Computed values

* SrPd₂Sb (R-3m, No. 166): PET-OMAD-S (machine-learned potential) E_f -0.8 eV atom⁻¹